Calculated properties

r2SCAN+rVV10 gives a 5-layer stack of BN in Ab Bc Ca Ab Ba stacking (stacking written from the bottom layer up, anion sites capitalized) (remark: not checked against measurements) a ΔV (electrostatic potential averaged over atomic sites, layer 2 − layer 1, counted from the bottom) of 143.1 mV, an upward e⁻ transfer (layer 1 → layer 2) of -3.27 ×10¹² cm⁻², a ΔV (electrostatic potential averaged over atomic sites, layer 3 − layer 2, counted from the bottom) of 126.1 mV, an upward e⁻ transfer (layer 2 → layer 3) of -3.21 ×10¹² cm⁻², a ΔV (electrostatic potential averaged over atomic sites, layer 4 − layer 3, counted from the bottom) of 121.5 mV and an upward e⁻ transfer (layer 3 → layer 4) of -3.22 ×10¹² cm⁻². PBE0-D3(BJ)//ωB97X-D3(BJ) predicts that the gas-phase dissociative electron attachment e⁻ + SiH2(OEt)2 → SiH(OEt)2 + H⁻ (remark: not checked against measurements) has a thermodynamic threshold (T = 0 K) of 3.24 eV. DFT-PBEsol predicts that a supported Ag_5 cluster on bare θ-TaN(0001), Ta-terminated (most stable structure that is 3D or stands on the surface) has a minimum Ag–Ag distance within the cluster of 2.71 Å, a shortest distance to a surface Ta atom of 2.78 Å, a net atomic charge summed over the cluster, Bader method of -1.48 e, a Hirshfeld net spin population N↑ − N↓ of the cluster of 0.0 μB and an E_adh, frozen free-cluster reference (positive = bound) of 9.91 eV. r2SCAN+rVV10 predicts that one Rh atom on a free-standing pristine MoTe₂ monolayer with the trigonal prismatic 1H structure (TS for passing through the sheet) has an out-of-plane distance from the centre plane of the sheet of 2.10 Å, an electrons lost by Rh according to Bader charge analysis of -0.40 e, a local magnetic moment on the Rh atom from Hirshfeld partitioning of 0.20 μB, a net spin moment of 1 μB, a r_min(Rh–Mo) of 2.35 Å and a r_min(Rh–Te) of 2.44 Å. HSE06 on r2SCAN geometries gives an O atom (bonded to 4 In; 2.75 Å from the defect) at an O vacancy holding two H (charge 0; as two H on metals; the missing O was bonded to 4 In; nearest metals In at 2.1 Å, In at 2.4 Å, In at 2.7 Å, In at 2.8 Å and In at 3.5 Å) in glassy In₂O₃ (remark: such values missed their lab check; a learned potential made the glass; includes a lasting rearrangement of the glass) a C_Q(¹⁷O) of 4.05 MHz. DFT (r2SCAN) gives an In atom (neighbours O at 2.03, 2.08, 2.10 and 2.44 Å; H at 1.78 Å; nearest metal Zn at 2.90 Å; 1.78 Å from the defect) at an O vacancy holding one H (charge +1; as H on metal; the missing O was bonded to 1 In, 1 Ga and 1 Zn; nearest metals Zn at 1.8 Å, Ga at 2.2 Å, In at 2.2 Å, Ga at 3.2 Å and Zn at 3.7 Å) in amorphous InGaZnO4 of low density (4.75 g/cm³) (remark: not checked against measurements; a learned potential made the glass; without the cell's charged background, about 0.2 eV higher per unit of positive charge; with the core hole its sign may differ) an initial-state In 1s core-level shift (CLS) from the mean In binding energy in the defect-free film of 0.36 eV and an initial-state indium 1s core-electron binding energy minus that of the same atom without the defect of 0.26 eV. LDA on r2SCAN geometries gives the four-layer cubic inclusion on (0001) in gallium monoarsenide [P6₃mc, #186] (for the pair of bounding faces) (remark: not checked against measurements) a planar fault energy of -109 mJ/m². r2SCAN+rVV10 gives a rearranged form of bare monoclinic HfO2(001), after replacing 2.8 O per nm² by 2 Br each (1.05 nm² cell) (remark: a rebuilt layer, which a real surface needn't reach) a number of back bonds broken in the simulation cell of 4. DFT (r2SCAN) predicts that migration of the H interstitial in AlTiN₂ [I4₁/amd, #141] (highest saddle point along the three-dimensional migration path, H adjacent to 1 N and 1 Ti) has a shortest hydrogen-nitrogen distance of 1.35 Å, a shortest hydrogen-titanium distance of 1.69 Å, a d(H–nearest ideal N site) of 1.34 Å and a H jump distance of 0.88 Å. optB88-vdW//rev-vdW-DF2 gives the Al(N(CH₃)₂)2[CH3C(NCH3)2] surface species on the Al/Co-terminated (110) facet of CoAl (Me-amd: N,N'-dimethylacetamidinate) (remark: the same calculation in rev-vdW-DF2 missed its lab check on binding energies) a ΔG_ads (harmonic approximation, 200 °C, 10 Pa) of -0.45 eV, a ΔG_ads (harmonic approximation, 300 °C, 10 Pa) of -0.08 eV and a ΔG_ads (harmonic approximation, 400 °C, 10 Pa) of 0.29 eV. scalar-relativistic r2SCAN predicts that a free pair of neutral xenon and mercury atoms (most stable electronic state found within the spin-unrestricted approach) has a net number of unpaired electrons at 1.5 Å of 0.00, a net number of unpaired electrons at 1.6 Å of 0.00, a net number of unpaired electrons at 1.8 Å of 0.00, a net number of unpaired electrons at 2 Å of 0.00, a net number of unpaired electrons at 2.2 Å of 0.00 and a net number of unpaired electrons at 2.4 Å of 0.00. PBEsol ΔSCF on r2SCAN+rVV10 geometries gives a C atom (in C10H14IrO4; bonded to H and 2 C; C-C 1.39 to 1.42 Å) of the adsorbed product of the step O-H* + Ir(acac)3 → O-Ir(acac)2* + Hacac on (0001)-oriented α-Al₂O₃ with its surface hydroxylated to 15.3 bridging OH per nm² (areal coverage of 0.73 per square nanometer) (remark: not checked against measurements; the product may have lower forms) a core-level C 1s binding-energy shift (relative to C bonded to H and 2 C in gaseous Ir(acac)3) of -1.26 eV. LAK with a full core hole on r2SCAN geometries gives an O atom (neighbours Ga at 1.84 Å (which has 4 O), Ga at 1.84 Å (4 O), Zn at 2.00 Å (4 O)) in In-Ga-Zn oxide (amorphous, 1:3:2 metal atomic ratio) (lower-energy rearrangement of defect-free quenched sample 1, with a broadening of 1 eV, photon energies calibrated to the peak measured for ZnO) (remark: such values missed their lab check; a learned potential made the glass) an O K-edge absorption onset at a cross section of 0.25 Mb of 532.55 eV, an O K-edge XAS centroid (528–548 eV) of 538.57 eV, an O K-edge XANES peak energy (peak 1 of 3) of 534.9 eV, an O K-edge absorption peak energy (2nd of 3 peaks) of 536.8 eV and a position of the 3rd of 3 oxygen K-edge X-ray absorption peaks of 546.8 eV. r2SCAN+rVV10 predicts that one Nb atom on a free-standing pristine WSe₂ monolayer with the trigonal prismatic 1H structure (at the site where it adsorbs) (remark: this method missed its lab check) has an out-of-plane distance from the centre plane of the sheet of 3.17 Å. DFT-PBEsol predicts that the coincidence interface of Cu(111) with N-terminated TiN(111) (matched at 4:3 surface cells, rotated by 30°, TiN strained by -2.4% and -2.4%) (remark: not checked against measurements; an idealized interface) has a work of separation for cleavage within the Cu, with its interfacial layer left attached of 3.56 J/m2. optB88-vdW//rev-vdW-DF2 gives the decomposition of surface-bound SiF₃N(CH₃)₂ to surface-bound N(CH₃)₂ and SiF₃ on silicon-terminated CoSi₂(111) (remark: not checked against measurements) a reaction energy at infinite separation of the adsorbed species of -0.54 eV. r2SCAN+rVV10 predicts that the reaction Ti(Me2amd)2* + H(Me2amd)(g) → Ti(Me2amd)3* + H* (on O) (Me2amd = N,N'-dimethylacetamidinate) at a top Ti atom (originally bonded to 5 O) on clean anatase TiO₂(101) (1.55 nm^2 surface supercell) (remark: not checked against measurements; a state may be metastable) has an energy change on ligand uptake of -0.19 eV. scalar-relativistic r2SCAN gives a free pair of neutral argon and gold atoms (lowest state found, φ defined by V(r) = (Z_1Z_2e²/4πε_0r)φ(r)) (remark: not checked against measurements) a Coulomb screening function at an internuclear distance of 1.3 Å of 0.00265, a Coulomb screening function at an internuclear distance of 1.4 Å of 0.00187, a Coulomb screening function at an internuclear distance of 1.5 Å of 0.00131, a Coulomb screening function at an internuclear distance of 1.6 Å of 0.000906, a Coulomb screening function at an internuclear distance of 1.8 Å of 0.000426 and a Coulomb screening function at an internuclear distance of 2 Å of 0.000197. DFT-PBEsol gives the band of the bend of GeH bonded to three Si (2 modes per cell) at the reacting site before the step BH3(g) + H* → BH2* + H2(g) (at a surface Ge atom next to Si) on H-covered Si(001)-2×1 (2.4 nm² cell) (remark: not checked against measurements) a surface-normal component of the infrared intensity per cell of 0.1 km/mol. detailed balance with unit sticking on optB88-vdW//rev-vdW-DF2 predicts that CH₃CH₂CH₃ on the Si-terminated (101̄2) surface of NbSi₂ (remark: the same calculation in rev-vdW-DF2 missed its lab check on binding energies) has a base-10 logarithm of the desorption rate constant in s⁻¹ at 200 °C of 11.3, a base-10 logarithm of the desorption rate constant in s⁻¹ at 300 °C of 11.9 and a base-10 logarithm of the desorption rate constant in s⁻¹ at 400 °C of 12.2. r2SCAN+rVV10 gives initially unpassivated tungsten (110) surface with chlorine adsorbed to an areal density of 1.2 atoms/nm² (0.85 nm^2 surface supercell) (remark: from a provisional projection) a bond-averaged Cl-W ICOHP for added Cl atoms with W coordination number 3 of -2.25 eV and an average Cl–W ICOBI of added Cl atoms coordinated to 3 W of 0.31. B2GP-PLYP-D3(BJ)//ωB97X-D3(BJ) gives the gas-phase dissociative electron attachment e⁻ + InMe2(dmae) → InMe2⁻ + dmae (dmae: 2-dimethylaminoethoxo) (remark: not checked against measurements) a thermodynamic threshold (T = 0 K) of 2.99 eV. DFT (r2SCAN) gives diffusion of Nb-site Al via Nb vacancies in body-centered cubic columbium (path: the lowest for long-range travel) (remark: a rival form or path lies close; an unconfirmed saddle; the same calculation in PBEsol missed its lab check) a minimum eigenvalue of ΔPij = Pij(saddle) − ⟨Pij(ground state)⟩, averaged over orientations, P being the elastic dipole tensor (positive for expansion) of -3.0 eV, a ΔP2 (ΔP1 ≤ ΔP2 ≤ ΔP3), principal values of the saddle-point elastic dipole minus the orientation-averaged ground-state dipole, positive = expansive of 3.9 eV and a highest principal value of the activation elastic dipole tensor (saddle point minus orientation-averaged ground state, positive for expansion) of 3.9 eV. ωB97X-D3(BJ) predicts that gaseous AsFCl⁻ (singlet, anion of: chlorofluoroarsenic) has an As–F interatomic distance of 1.821 Å, an As–Cl interatomic distance of 2.277 Å and a Cl–As–F angle of 96 deg.